First-principles data

r2SCAN run on Ag in Fm-3m, in shear on (001) along [110], other stresses relaxed (remark: past the first instability in r2SCAN) finished: strain normal to the shear plane at 14% shear strain = 4.7 %, strain normal to the shear plane at 17.5% shear strain = 6.3 %, strain normal to the shear plane at 21% shear strain = 8.0 %, strain normal to the shear plane at 24.5% shear strain = 9.5 %
r2SCAN+rVV10//rev-vdW-DF2 run on *CH3OH → *CH2OH + *H on CH2CHCH2*-precovered Ir(211), 1.8 CH2CHCH2* nm⁻², 1.09 nm² cell (remark: the same calculation in rev-vdW-DF2 missed its lab check on clean surfaces' barriers) finished: activation energy (Ea) relative to the adsorbed reactant state = 0.45 eV, reverse activation energy relative to the separately adsorbed products = 1.36 eV, ΔΔE_TS (covered − clean, each vs. gas phase) = 0.28 eV
B3LYP-D4/C-PCM run on second saddle point on the path by which water, aided by H3PO4, cleaves the Si–N bond of the SiCN model compound Si(OH)3-N(CH3)SiH3 in aqueous solution, 3 further explicit waters, etchant at 1 mol/L, associative path; at this point: H transfer finished: r(Si–N_leaving) = 1.994 Å, abs(ν_imag) = 685 1/cm
HSE06 run on diamond cubic Si in Fd-3m, Au substitutional adjacent to a S substitutional (AuSi–SSi), charge +1, spin 1, about C3v symmetry, nucleus: Si with 4 Si at 2.35 to 2.36 Å, 5.9 Å from the atom with the most spin, mean of 3 alike (remark: the ground state is unsure; the isotropic part lacks core polarization) finished: ²⁹Si principal hyperfine coupling constant (smallest in magnitude) = -4.33 MHz, ²⁹Si principal hyperfine coupling constant (intermediate in magnitude) = -4.46 MHz, ²⁹Si A-tensor eigenvalue of greatest magnitude = -8.53 MHz
r2SCAN+rVV10 run on HfO2(-111) (monoclinic, hydroxylated, terminal OH 2.3/nm², bridging OH 2.3/nm²), band of the O-H stretch of weakly hydrogen-bonded OH bonded to Hf (2 modes per cell) at the reacting site after the step Mo(CO)6 → Mo(CO)5* + CO, 1.3 nm² cell (remark: such values missed their lab check in r2SCAN+rVV10; the product may have lower forms) finished: mean harmonic wavenumber weighted by IR intensity = 3801 1/cm, vibrational wavenumber in the harmonic approximation with hydrogen exchanged for deuterium = 2766 1/cm
ωB97X-D3(BJ) run on product complex of the gas-phase ligand exchange Al(CH3CH(CH3)O)(CH3)2 + Ga(CH3)3 → Al(CH3)3 + Ga(CH3CH(CH3)O)(CH3)2, singlet finished: Ga-O internuclear distance for the bond formed in going from reactants to products = 1.97 Å, Mayer bond order of the Ga–O bond formed in the reaction = 0.47
rev-vdW-DF2 run on decomposition of surface-bound MoO2I2 to surface-bound MoO2I and I on Mo(321) with 16.2 coadsorbed B atoms per nm², 1.11 nm² cell (remark: this method missed its lab check on clean surfaces' barriers; the search may have missed a lower arrangement of the layer; no saddle was found on the path) finished: highest energy on the proposed pathway, relative to the vapour-phase reactant = -3.58 eV, highest energy along the proposed pathway minus the clean-surface value, both relative to the gas phase = 3.30 eV
DD-PBE0 on HSE06 geometries run on cubic Y2O3 in Ia-3, Ca on Y's site next to F on O's site, charge -1, spin 1/2, on the Y site with 6 O at a mean 2.28 Å, about C1 symmetry, nucleus: O with 4 Y at 2.21 to 2.30 Å, 4.55 Å from the atom with the most spin (remark: the sign means little, as η is near 1) finished: oxygen-17 quadrupole coupling constant (QCC) = -1.08 MHz
PBEsol on HSE06 geometries run on 4H-CSi, Ti substituting for Si adjacent to a N interstitial defect (Ti_Si–N_i), 4H polytype, charge 0, spin 1/2, on the quasi-cubic site of Si, about Cs symmetry, nucleus: N with 1 C at 1.34 Å, 1 Si at 1.67 Å and 1 Ti at 1.92 Å, part of the defect and with the most spin finished: isotropic ¹⁴N hfcc = 10.3 MHz, axial part b of the ¹⁴N hyperfine interaction (A∥ = a_iso + 2b) = 20.8 MHz, ∫(ρ↑ − ρ↓) dV over the atom's Voronoi cell = 0.387 electrons
LAK ΔSCF on r2SCAN geometries run on amorphous Ga-Zn oxide (Ga:Zn = 5:1), Ga atom (neighbours O at 1.85, 1.90 and 1.92 Å; H at 1.53 Å; nearest metal Zn at 2.90 Å; 1.53 Å from the defect) at an O vacancy holding two H (charge +2; as one H on metal and a hydroxyl; the missing O was bonded to 3 Ga; nearest metals Ga at 1.6 Å, Ga at 2.6 Å, Ga at 3.0 Å, Ga at 3.3 Å and Ga at 3.3 Å) (remark: not checked against measurements; a learned potential made the glass; without the cell's charged background, about 0.2 eV higher per unit of positive charge) finished: Ga 2p chemical shift in binding energy, referenced to the average of all Ga sites in the defect-free film = 0.19 eV
r2SCAN run on BaF2 in Fm-3m, fluorite-type structure, in tension along [110], other stresses relaxed (remark: past the first instability in r2SCAN) finished: minimum acoustic wave modulus ρv_min² (17.5% strain in tension) = 3.9 GPa, minimum acoustic wave modulus ρv_min² (20% strain in tension) = -2.1 GPa
harmonic transition-state theory on RPBE//rev-vdW-DF2 run on reaction Sc(acac)3* → Sc(CH3C(O)CHC(CH2)O)(acac)2* + H* on Al/Sc-terminated Al3Sc(111) precovered with 4.9 CH3 per nm², 2.03 nm² cell, acac: acetylacetonate (remark: any barrier to entering the layer is left out; may be too fast, as any rise to the separated fragments isn't counted) finished: log10 of the unblocked reaction probability per gas-surface encounter at 300 °C (no blocking by the layer) = -43.7
PBEsol on HSE06 geometries run on alpha-Al2O3 in R-3c, Ga substituting for Al adjacent to Zr substituting for Al (GaAl–ZrAl), charge 0, spin 1/2, about C1 symmetry, nucleus: Al with 6 O at 1.82 to 1.98 Å, 3.64 Å from the atom with the most spin (remark: this charge is never the stable one; the isotropic part lacks core polarization) finished: isotropic component of the aluminum-27 hyperfine interaction = 23.5 MHz, ²⁷Al anisotropic hyperfine constant b (A∥ = a + 2b) = 0.96 MHz
r2SCAN+rVV10 run on HfF4 (-111), reaction Hf* + 4 F* + 3 Zn(C2H5)2(g) → Hf vacancy + HfF(C2H5)3(g) + 3 ZnF(C2H5)(g) at a top Hf atom (originally bonded to 6 F), 1.78 nm² cell (remark: this method missed its lab check on which materials etch) finished: overall ΔE per removed atom = 6.47 eV
HSE06 ΔSCF run on amorphous Al2O3 film on amorphous In3GaZn2O8, Al atom (bonded to 5 O at 1.74 to 2.06 Å; 3.5 Å from the defect's centre; 2.1 Å into the amorphous Al2O3 from the interface) at an O vacancy with added S (charge +4; 1.3 Å into the amorphous In3GaZn2O8 from the interface) in a stack (remark: atoms' shifts narrowly missed their lab check; one small model of the interface; includes a wider rearrangement of the stack; atoms move off their sites; the passivant doesn't stay bonded at the defect; the frozen core made Al's shifts 12% off in test molecules) finished: XPS binding-energy shift of Al 2p from the same atom's defect-free value = 1.30 eV
RPBE ΔSCF on r2SCAN+rVV10 geometries run on clean NiSi(010) (Pnma setting, b the shortest axis), surface Ni atom (bonded to 4 Si, and to C and Zn of the adsorbate; 0.3 Å above the adsorbate-free surface's top heavy atom) beside intact adsorbed ZnEt2, coverage 0.44 per nm² (remark: its lab check passed, but had no case like this; the thin slab distorts; the surface is metastable, as it has a lower form; its calibration, in a metal, may not carry over; at best metastable, as a reacted form is lower) finished: Ni 2p3/2 core-level binding energy relative to EF (calibrated against one experimental peak) = 853.05 eV
binary-encounter-Bethe (BEB) theory on G0W0 levels//ωB97X-D3(BJ) run on gaseous WClBr, name: bromochlorotungsten (remark: not checked against measurements; a ground state's spin is unsure) finished: total electron ionization cross section at 10 eV = 0.335 Å², total electron ionization cross section at 12 eV = 1.14 Å², total electron ionization cross section at 15 eV = 3.58 Å², total electron ionization cross section at 20 eV = 7.08 Å², total electron ionization cross section at 30 eV = 11.1 Å², total electron ionization cross section at 50 eV = 13.6 Å²
PBEsol on HSE06 geometries run on diamond (C), B substitutional adjacent to a B substitutional (BC–BC), charge -1, spin 1/2, about D3d symmetry, nucleus: B with 3 C at 1.56 Å and 1 B at 1.77 Å, part of the defect and with the most spin, mean of 2 alike finished: isotropic ¹¹B hyperfine coupling constant = 21.2 MHz, axial part b of the boron-11 hyperfine tensor (where A∥ = a + 2b) = 25.7 MHz, boron-11 quadrupole coupling constant (QCC) = 1.68 MHz, ∫(ρ↑ − ρ↓) dV over the atom's Voronoi cell = 0.269 electrons
ωB97M-V/SMD//B3LYP-D4 run on second transition state in the aqueous cleavage of the Si-C bond of Si(OH)3-CH2F (a cluster model of a low-k film, as made or after a plasma) by HF2⁻, 3 further explicit waters, etchant at 1 mol/L, associative path; at this point: Si-C breaks and H transfer finished: Si(central)–C(leaving) Wiberg index = 0.31, IAO charge on the central Si atom = 1.88 e, leaving C atom charge (IAO) = -0.42 e
binary-encounter-Bethe (BEB) theory on G0W0 levels//ωB97X-D3(BJ) run on gaseous W(OH)2, name: dihydroxotungsten (remark: not checked against measurements; a ground state's spin is unsure) finished: total electron ionization cross section at 50 eV = 10.5 Å², total electron ionization cross section at 70 eV = 10.9 Å², total electron ionization cross section at 100 eV = 10.5 Å², total electron ionization cross section at 200 eV = 8.38 Å², total electron ionization cross section at 500 eV = 4.99 Å², total electron ionization cross section at 1000 eV = 3.05 Å²
r2SCAN+rVV10 run on wurtzite AlN with Be on 25% of the cation sites and Hf on 25% of the cation sites, stress-free, one quasi-random Al24Be12Hf12N48 cell, uniform polarization reversal through the layered hexagonal structure (remark: this method missed its lab check; real films switch at far lower fields) finished: intrinsic Ec from the steepest slope of the path (forward) = 16.5 MV/cm, backward-switching intrinsic Ec, from the steepest gradient of the energy–polarization path = 14.3 MV/cm
r2SCAN run on α-quartz O2Si, As substituting for Si adjacent to Zr substituting for Si (AsSi–ZrSi), in its lowest form at each charge (remark: not checked against measurements) finished: relaxation volume ΔV_rel of the +1 charge state, Fermi energy at the valence band edge = 17.0 Å³, relaxation volume (charge state +1, electron reservoir at the CBM) = 31.9 Å³, biaxial strain coefficient of the formation energy ((001) plane, tensile strain positive) in charge state +1, Fermi energy at the valence-band maximum = -61 meV/%, strain sensitivity of the defect formation energy under [100] uniaxial tensile stress, signed minimum over orientations (q = +1, Fermi level at VBM) = -62 meV/%, maximum strain derivative of the defect formation energy over orientations, uniaxial tension along [100], charge state +1, Fermi level at the VBM = 43 meV/%
r2SCAN on HSE06 geometries run on MgO in Fm-3m, Ga on Mg's site next to a vacancy of Mg, charge +2, spin 3/2, about C2v symmetry, nucleus: Mg with 6 O at 2.03 to 2.20 Å, 4.78 Å from the atom with the most spin, mean of 2 alike finished: ²⁵Mg NQCC = 2.55 MHz, ∫(ρ↑ − ρ↓) dV over the atom's Voronoi cell = 0.004 electrons
r2SCAN on PBEsol geometries run on Al in Fm-3m, randomly placed Zn atoms on Al sites, 12.0 per 100 lattice sites finished: N(EF) = 0.33 states/(eV atom)